Q: What does r²SCAN+rVV10 give for the band of the bend of OH bonded to Si (mixed with the Si-O stretch of OH bonded to Si; 2 modes per cell) at the reacting site before the step O-HfBr3* + NH3 → O-HfBr2(NH2)* + HBr (earlier: HfBr4 binds at O-H and loses Br as HBr) on alpha-cristobalite SiO$_{2}$ (101) surface carrying 4.9 × 10¹⁴ single silanols/cm² (1.6 nm² surface cell) (remark: such values missed their lab check in r2SCAN+rVV10)?
A: The intensity-weighted ⟨ν̃_harm⟩ is 891 cm⁻¹.